DFT results

According to HSE06, the zinc gallium fluoride ZnGaF5 (Immm, no. 71) (-3% uniaxial strain along [100]) has a volume of 12.5 Å³/atom. According to Tersoff (force field), ST12 Si has a shear modulus (Hill average) of 31.00 GPa, a Young's modulus (Hill average) of 77.92 GPa, an elastic constant C11 of 121.8 GPa, an elastic constant C12 of 41.70 GPa, an elastic constant C13 of 31.76 GPa and an elastic constant C33 of 59.86 GPa. In experiments on Si (Fd-3m), the shear modulus is 64.1 GPa. In experiments on Si (diamond, Fd-3m), the Young's modulus is 169 GPa (298 K, in the (111) plane). According to LDA, the vanadium molybdenum carbide V2MoC2 (Cmc21, no. 36) has a density of states within about 0.2 eV of the Fermi level of 0.570 states/eV per atom. According to r2SCAN, the W-Pd compound W3Pd2 (I4/mmm, no. 139) has a density of states within about 0.2 eV of the Fermi level of 0.684 states/eV per atom.